First-principles data

Q: What does r2SCAN ΔSCF on HSE06+D3(BJ) geometries give for an O atom (bonded to 3 Al at 1.74 to 1.99 Å; 4.6 Å into the amorphous Al2O3 from the interface) in a stack of a-Al₂O₃ on SnO(001) (remark: atoms' shifts narrowly missed their lab check; one small model of the interface; includes this model's interface dipole)?
A: The O 1s binding energy shift relative to the average inside the SnO layer is 1.44 eV.